Simulation summary

Task: estimate the PET-OMat-S (machine-learned potential) result for WNi7 (P-6m2).
Answer: mean atomic volume 11 Å³/atom

Task: estimate the TASK result for the hafnium iridium silicide HfIrSi (#189).
Answer: near-Fermi-level density of states (DOS, window half-width ≈ 0.2 eV) 0.364 states/eV per atom

Q: What does DFT-r2SCAN give for Zr5S4 (I4/m) (+0.75% biaxial strain in the (001) plane)?
A: The a-axis lattice constant is 10.28 Å, the cell parameter along the c axis is 3.536 Å, the mass per unit volume is 5.196 g/cm³, the mean nearest-neighbour distance is 2.652 Å, the minimum first-shell coordination distance d_min of Zr is 2.643 Å and the maximum first-shell bond length around zirconium is 3.030 Å.

Task: estimate the DFT-PBEsol result for CaMgCu2Sb2 (P-3m1).
Answer: mean atomic volume 21 Å³/atom